Simulation summary

According to DFT-r2SCAN, ZrTa3Nb4 in P4/mmm has a ΔHf of 0.1 eV per atom.

According to DFT-r2SCAN, CuHg2InSe4 in I-42m has a ΔHf of -0.4 eV per atom.

At the DFT-HSE06 level, YTeF in Cmcm shows a ΔHf of -2.8 eV per atom.

At the r2SCAN+D3(BJ)-ATM level, Nb2ScLaO8 in I-4 shows a ΔHf of -3.3 eV per atom.

At the DFT-PBEsol level, Hg2MgSSe2 in P3m1 shows a ΔHf of -0.5 eV per atom.

At the AM05 level, Zn4MgS4Te in R3m (remark: doubtful: it includes the strain energy of another functional's geometry) shows a ΔHf of -0.7 eV per atom.

At the DFT-HSE06 level, Li2SiSe3 in Imm2 shows a ΔHf of -1.0 eV per atom.

According to r2SCAN+rVV10, SnLi2F6 in P-31m has a ΔHf of -3.0 eV per atom.

According to DFT (LDA), Pb7S2Se2Te3 in R-3m (remark: doubtful: it includes the strain energy of another functional's geometry) has a ΔHf of -0.5 eV per atom.

At the DFT-PBEsol level, PbBa2O4 in Pbam shows a ΔHf of -2.0 eV per atom.

According to DFT-r2SCAN, Al4C2SSe in I-4 has a ΔHf of -0.7 eV per atom.

At the MACE-MPA-0 (machine-learned potential) level, Sn2InFe3 in P6/mmm (remark: not the ground state) shows a ΔHf of 0.0 eV per atom.

At the SevenNet-0 (machine-learned potential) level, PbSr3Te4 in P4/mmm shows a ΔHf of -1.4 eV per atom.

At the r2SCAN-L level, ZnCuPt in I4mm shows a ΔHf of -0.3 eV per atom.

At the optB86b-vdW level, InAgPt2 in P4/mmm shows a ΔHf of -0.3 eV per atom.

At the PET-OMat-S+D3(BJ) (machine-learned potential) level, luzonite-type In0.25Ga0.75P shows a ΔHf of -0.3 eV per atom.

At the DFT-r2SCAN level, Au3Pt2Ba in Cmmm shows a ΔHf of -0.6 eV per atom.

According to DFT-r2SCAN, Rh3La2Ge in R-3m has a ΔHf of -0.9 eV per atom.

At the DFT (LDA) level, Pt9CoMn2 in P-3m1 (remark: not the ground state; doubtful: it includes the strain energy of another functional's geometry) shows a ΔHf of -0.1 eV per atom.

According to DFT-HSE06, Ba3ZnN2O in P4/mmm has a ΔHf of -1.1 eV per atom.

At the PET-OMat-S (machine-learned potential) level, Ru2Ta in I4/mmm shows a ΔHf of -0.1 eV per atom.

At the rVV10 level, Ga4Te5Se in Cm shows a ΔHf of -0.2 eV per atom.

According to optB86b-vdW, In6Au2AgNi3 in R-3 (remark: doubtful: it includes the strain energy of another functional's geometry) has a ΔHf of -0.1 eV per atom.

At the AM05 level, Au2K in Imma (remark: doubtful: it includes the strain energy of another functional's geometry) shows a ΔHf of -0.1 eV per atom.